With DD-r²SCAN, we obtain for the point defect Mn_Ga in InGaZnO4 (space group P2/m) (no cation disorder, net spin moment per supercell 4 μB in charge state 0 and 5 μB in charge state -1) (remark: such values missed their lab check) a reorganisation energy λ for q = 0, starting at the q = -1 equilibrium geometry of 1.50 eV, a Huang–Rhys factor in charge state 0, starting from the geometry of charge state -1 of 32, a 1D effective phonon energy ħΩ, charge 0, 0/-1 CCD of 43 meV, a reorganisation energy λ for q = -1, starting at the q = 0 equilibrium geometry of 1.51 eV, a Huang–Rhys factor in charge state -1, starting from the geometry of charge state 0 of 39 and a 1D effective phonon energy ħΩ, charge -1, 0/-1 CCD of 36 meV.

Calculations on interstitial F in monoclinic ZrO2 (space group P21/c) (net spin 1 μB at charge 0 and 0 μB at charge -1, in a metastable form at charge 0) with HSE06 (remark: from an extrapolated curve; such values missed their lab check) yield a reorganisation energy λ for q = 0, starting at the q = -1 equilibrium geometry of 1.39 eV and a Huang–Rhys factor in charge state 0, starting from the geometry of charge state -1 of 34.

With r2SCAN, we obtain for the point defect Zn_La in hexagonal La2O3 (total magnetic moment 0 μB for q = -1 and 1 μB for q = -2) (remark: one charge is never the lowest (negative U); from an extrapolated curve; such values missed their lab check) a reorganisation energy λ for q = -2, starting at the q = -1 equilibrium geometry of 1.04 eV.

Calculations on the point defect Ga_As in CuAu-I ordered In0.5Ga0.5As (space group P-4m2) (total magnetic moment 0 μB for q = 0 and 1 μB for q = -1) with HSE06 (remark: such values missed their lab check) yield a reorganisation energy λ for q = 0, starting at the q = -1 equilibrium geometry of 0.21 eV, a Huang–Rhys factor in charge state 0, starting from the geometry of charge state -1 of 23, a 1D effective phonon energy ħΩ, charge 0, 0/-1 CCD of 9 meV, a reorganisation energy λ for q = -1, starting at the q = 0 equilibrium geometry of 0.26 eV, a Huang–Rhys factor in charge state -1, starting from the geometry of charge state 0 of 25 and a 1D effective phonon energy ħΩ, charge -1, 0/-1 CCD of 10 meV.

With HSE06, we obtain for the point defect S_O in monoclinic HfO2 (3-fold Hf-coordinated O site, mean distance 2.08 Å, total magnetic moment 0 μB for q = +2 and 1 μB for q = +1) (remark: it has rearranged away from the named sites; one charge is never the lowest (negative U); such values missed their lab check) a reorganisation energy λ for q = +2, starting at the q = +1 equilibrium geometry of 2.36 eV, a Huang–Rhys factor in charge state +2, starting from the geometry of charge state +1 of 45, a 1D effective phonon energy ħΩ, charge +2, +2/+1 CCD of 50 meV, a reorganisation energy λ for q = +1, starting at the q = +2 equilibrium geometry of 2.26 eV, a Huang–Rhys factor in charge state +1, starting from the geometry of charge state +2 of 78 and a 1D effective phonon energy ħΩ, charge +1, +2/+1 CCD of 27 meV.

Calculations on the point defect Se_N in beta-Si3N4 (space group P63/m) (N site surrounded by 3 Si atoms averaging 1.74 Å away, m_tot(q = +1) = 0 μB, m_tot(q = 0) = 1 μB, q = 0 not in its ground-state configuration) with DD-r²SCAN (remark: one charge is never the lowest (negative U); from an extrapolated curve; such values missed their lab check) yield a reorganisation energy λ for q = 0, starting at the q = +1 equilibrium geometry of 1.48 eV and a Huang–Rhys factor in charge state 0, starting from the geometry of charge state +1 of 24.

Calculations on P on Si's site next to a vacancy of O in alpha-quartz SiO2 (space group P3221) (net spin 0 μB at charge +1 and 1 μB at charge 0, in a metastable form at charge 0) with HSE06 (remark: such values missed their lab check) yield a reorganisation energy λ for q = +1, starting at the q = 0 equilibrium geometry of 2.15 eV, a Huang–Rhys factor in charge state +1, starting from the geometry of charge state 0 of 81, a 1D effective phonon energy ħΩ, charge +1, +1/0 CCD of 23 meV, a 1D effective phonon energy ħΩ, charge 0, +1/0 CCD of 24 meV and a PL band width W(0 K) for hole capture by the 0 state of 0.64 eV.

With r2SCAN, we obtain for the point defect V_O in sinoite (Si2N2O) (total magnetic moment 0 μB for q = +2 and 1 μB for q = +1) (remark: one charge is never the lowest (negative U); such values missed their lab check) a reorganisation energy λ for q = +2, starting at the q = +1 equilibrium geometry of 1.69 eV, a Huang–Rhys factor in charge state +2, starting from the geometry of charge state +1 of 55, a 1D effective phonon energy ħΩ, charge +2, +2/+1 CCD of 27 meV, a reorganisation energy λ for q = +1, starting at the q = +2 equilibrium geometry of 2.23 eV, a Huang–Rhys factor in charge state +1, starting from the geometry of charge state +2 of 62 and a 1D effective phonon energy ħΩ, charge +1, +2/+1 CCD of 33 meV.

With HISS, we obtain for Ir on Al's site in α-Al2O3 (space group R-3c) (net spin 2 μB at charge +2 and 1 μB at charge +1) (remark: such values missed their lab check) a reorganisation energy λ for q = +2, starting at the q = +1 equilibrium geometry of 1.06 eV, a Huang–Rhys factor in charge state +2, starting from the geometry of charge state +1 of 13, a 1D effective phonon energy ħΩ, charge +2, +2/+1 CCD of 74 meV, a reorganisation energy λ for q = +1, starting at the q = +2 equilibrium geometry of 1.10 eV, a Huang–Rhys factor in charge state +1, starting from the geometry of charge state +2 of 13 and a 1D effective phonon energy ħΩ, charge +1, +2/+1 CCD of 72 meV.

With r2SCAN, we obtain for the point defect N_Ga in hexagonal GaN (total magnetic moment 1 μB for q = -1 and 2 μB for q = -2) (remark: the spin is unsure; such values missed their lab check) a reorganisation energy λ for q = -1, starting at the q = -2 equilibrium geometry of 0.59 eV, a Huang–Rhys factor in charge state -1, starting from the geometry of charge state -2 of 12, a 1D effective phonon energy ħΩ, charge -1, -1/-2 CCD of 44 meV, a reorganisation energy λ for q = -2, starting at the q = -1 equilibrium geometry of 0.72 eV, a Huang–Rhys factor in charge state -2, starting from the geometry of charge state -1 of 13 and a 1D effective phonon energy ħΩ, charge -2, -1/-2 CCD of 49 meV.

With HSE06, we obtain for the point defect Zr_i in Si-I (total magnetic moment 2 μB for q = +2 and 3 μB for q = +1) (remark: the spin is unsure; such values missed their lab check) a reorganisation energy λ for q = +2, starting at the q = +1 equilibrium geometry of 0.08 eV, a Huang–Rhys factor in charge state +2, starting from the geometry of charge state +1 of 2.8, a 1D effective phonon energy ħΩ, charge +2, +2/+1 CCD of 27 meV, a reorganisation energy λ for q = +1, starting at the q = +2 equilibrium geometry of 0.07 eV, a Huang–Rhys factor in charge state +1, starting from the geometry of charge state +2 of 2.7 and a 1D effective phonon energy ħΩ, charge +1, +2/+1 CCD of 28 meV.

With r2SCAN, we obtain for the point defect W_i in 4H-SiC (total magnetic moment 0 μB for q = +4 and 1 μB for q = +3) (remark: an unsure charge correction; one charge would lose its carrier to a band; such values missed their lab check) a reorganisation energy λ for q = +4, starting at the q = +3 equilibrium geometry of 0.44 eV, a Huang–Rhys factor in charge state +4, starting from the geometry of charge state +3 of 15, a 1D effective phonon energy ħΩ, charge +4, +4/+3 CCD of 25 meV, a reorganisation energy λ for q = +3, starting at the q = +4 equilibrium geometry of 0.54 eV, a Huang–Rhys factor in charge state +3, starting from the geometry of charge state +4 of 18 and a 1D effective phonon energy ħΩ, charge +3, +4/+3 CCD of 26 meV.

Calculations on Ga on Hf's site in HfZrO4 (space group Pc) (net spin 2 μB at charge +1 and 1 μB at charge 0, in a metastable form at charge 0) with HSE06 (remark: the same atoms are lower as another defect; from an extrapolated curve; such values missed their lab check) yield a reorganisation energy λ for q = +1, starting at the q = 0 equilibrium geometry of 1.16 eV and a Huang–Rhys factor in charge state +1, starting from the geometry of charge state 0 of 36.

Calculations on the point defect V_P in zinc blende InP (space group F-43m) (total magnetic moment 1 μB for q = +2 and 0 μB for q = +1) with HSE06 (remark: one charge is never the lowest (negative U); such values missed their lab check) yield a reorganisation energy λ for q = +1, starting at the q = +2 equilibrium geometry of 0.65 eV.

Calculations on the point defect Ti_i in diamond-cubic Ge (space group Fd-3m) (total magnetic moment 2 μB for q = +2 and 3 μB for q = +1) with HSE06 (remark: such values missed their lab check) yield a reorganisation energy λ for q = +2, starting at the q = +1 equilibrium geometry of 0.06 eV, a Huang–Rhys factor in charge state +2, starting from the geometry of charge state +1 of 3.8, a 1D effective phonon energy ħΩ, charge +2, +2/+1 CCD of 14 meV, a reorganisation energy λ for q = +1, starting at the q = +2 equilibrium geometry of 0.06 eV, a Huang–Rhys factor in charge state +1, starting from the geometry of charge state +2 of 3.7 and a 1D effective phonon energy ħΩ, charge +1, +2/+1 CCD of 15 meV.

With HISS, we obtain for the point defect Fe_C in cubic diamond (C) (total magnetic moment 0 μB for q = 0 and 1 μB for q = -1) (remark: such values missed their lab check) a reorganisation energy λ for q = 0, starting at the q = -1 equilibrium geometry of 0.31 eV, a Huang–Rhys factor in charge state 0, starting from the geometry of charge state -1 of 5.8, a 1D effective phonon energy ħΩ, charge 0, 0/-1 CCD of 52 meV, a reorganisation energy λ for q = -1, starting at the q = 0 equilibrium geometry of 0.28 eV, a Huang–Rhys factor in charge state -1, starting from the geometry of charge state 0 of 5.4 and a 1D effective phonon energy ħΩ, charge -1, 0/-1 CCD of 52 meV.

With HSE06, we obtain for the point defect Li_Ga in monoclinic Ga2O3 (Ga site surrounded by 4 O atoms averaging 1.84 Å away, m_tot(q = +1) = 3 μB, m_tot(q = 0) = 2 μB, q = 0 not in its ground-state configuration) (remark: the spin is unsure; such values missed their lab check) a reorganisation energy λ for q = +1, starting at the q = 0 equilibrium geometry of 1.16 eV, a Huang–Rhys factor in charge state +1, starting from the geometry of charge state 0 of 27, a 1D effective phonon energy ħΩ, charge +1, +1/0 CCD of 37 meV, a reorganisation energy λ for q = 0, starting at the q = +1 equilibrium geometry of 1.04 eV, a Huang–Rhys factor in charge state 0, starting from the geometry of charge state +1 of 22 and a 1D effective phonon energy ħΩ, charge 0, +1/0 CCD of 40 meV.